Crystal & Case & Method & Remark & Result \\
\hline
dissociation of adsorbed CH$_3$OH into CH$_2$OH* and H* on Ir(111) bearing 1.9 hexafluoroacetylacetonate per nm² & 1.61 nm² cell, hfac: hexafluoroacetylacetonate & harmonic transition-state theory on rev-vdW-DF2 & this method missed its lab check on clean surfaces' barriers & log10 of the forward rate coefficient in s⁻¹ at 200 °C 3.6; log10 of the forward rate coefficient in s⁻¹ at 300 °C 5.1; log10 of the forward rate coefficient in s⁻¹ at 400 °C 6.2; common logarithm of the rate constant of the back reaction in s⁻¹ per site, at 300 °C and unit coverages 5.9 \\
Ru(CH$_2$CHCH$_2$)$_2$* + O* → Ru(CH$_2$CHCH$_2$)(CH$_2$CHCH)* + OH* step on the (0001) surface of Ru & - & harmonic transition-state theory on optB88-vdW//rev-vdW-DF2 & the same calculation in rev-vdW-DF2 missed its lab check on barriers; a lower path, on which other bonds change too, may exist; the barrier may be far too high, as the path may not begin at the reactant's lowest pose & log10 of the forward rate coefficient in s⁻¹ per surface site at 300 °C, for unit coverages of the reactants -0.3; log10 of the forward rate coefficient in s⁻¹ per surface site at 400 °C, for unit coverages of the reactants 1.7; common logarithm of the rate constant of the back reaction in s⁻¹ per site, at 300 °C and unit coverages 0.5 \\
reaction Ni(tmeda)(CH3)Cl* → Ni(tmeda)Cl* + CH3* on Al-terminated NiAl(100) & tmeda: tetramethylethylenediamine & harmonic transition-state theory on rev-vdW-DF2 & this method missed its lab check on barriers; a bond is so stretched that an adsorbate may be little more than its pieces; the saddle has no imaginary mode on a rigid slab & log10 of the forward rate coefficient in s⁻¹ at 200 °C 9.1; log10 of the forward rate coefficient in s⁻¹ at 300 °C 9.7; log10 of the forward rate coefficient in s⁻¹ at 400 °C 10.1 \\
bond-breaking step CH$_3$CH$_2$I* → C$_2$H$_5$* + iodine adatom on molybdenum (110) with a preadsorbed C$_6$H$_6$ density of 1.7 nm⁻² & lateral cell area: 1.75 nm² & harmonic transition-state theory on RPBE//rev-vdW-DF2 & further bonds break past the saddle & log10 of the forward rate coefficient in s⁻¹ at 200 °C 11.5; log10 of the forward rate coefficient in s⁻¹ at 300 °C 11.7; log10 of the forward rate coefficient in s⁻¹ at 400 °C 11.8; common logarithm of the rate constant of the back reaction in s⁻¹ per site, at 300 °C and unit coverages -1.8 \\
reaction Ni(EtCp)2* → Ni(cyclo[C(CHCH3)CHCHCHCH])(EtCp)* + H* on Ni/Si-terminated NiSi(111) precovered with 7.8 Ni per nm² & lateral cell area: 1.54 nm² & harmonic transition-state theory on rev-vdW-DF2 & this method missed its lab check on clean surfaces' barriers; an adsorbate's ring lies on the surface, and has nearly left its metal; may be too fast, as any rise to the separated fragments isn't counted & log10 of the forward rate coefficient in s⁻¹ at 200 °C 5.4; log10 of the forward rate coefficient in s⁻¹ at 300 °C 6.8; log10 of the forward rate coefficient in s⁻¹ at 400 °C 7.8 \\
elementary step Ni(cyclo[CCHCHCHCH])(CH$_2$CHCH$_2$)* → Ni(CH$_2$CHCH$_2$)* + cyclo[CCHCHCHCH]* over Ni$_2$Al$_3$(10$\bar{1}$1) with Al termination & - & harmonic transition-state theory on optB88-vdW//rev-vdW-DF2 & the same calculation in rev-vdW-DF2 missed its lab check on barriers; an adsorbate's ring lies on the surface, and has nearly left its metal & log10 of the forward rate coefficient in s⁻¹ at 200 °C 9.7; log10 of the forward rate coefficient in s⁻¹ at 300 °C 10.3; log10 of the forward rate coefficient in s⁻¹ at 400 °C 10.7 \\
reaction Rh(EtCp)(chd)* → Rh(chd)* + (EtCp)* on Rh(211) precovered with 7.9 NH per nm² & 1.78 nm² cell, chd: 1,3-cyclohexadiene & harmonic transition-state theory on RPBE//rev-vdW-DF2 & only an estimate, as no saddle converged; may be too fast, as any rise to the separated fragments isn't counted; the reactant is unbound in this method, so this means little & log10 of the forward rate coefficient in s⁻¹ at 200 °C -15.7; log10 of the forward rate coefficient in s⁻¹ at 300 °C -10.9; log10 of the forward rate coefficient in s⁻¹ at 400 °C -7.5 \\
the reaction Al(C2H5)3* → Al(C2H5)2* + C2H5* on Al-terminated RuAl(100) precovered with 2.5 Me-amd per nm² & 1.61 nm² cell, Me-amd: N,N'-dimethylacetamidinate & harmonic transition-state theory on optB88-vdW//rev-vdW-DF2 & the same calculation in rev-vdW-DF2 missed its lab check on clean surfaces' barriers; the layer rearranges into a higher form than its reference, and a lower one may exist; may be too fast, as any rise to the separated fragments isn't counted & log10 of the forward rate coefficient in s⁻¹ at 200 °C 4.3; log10 of the forward rate coefficient in s⁻¹ at 300 °C 5.8; log10 of the forward rate coefficient in s⁻¹ at 400 °C 6.9; decadic logarithm of the reactive sticking coefficient at 300 °C in the absence of blocking by the layer -6.0 \\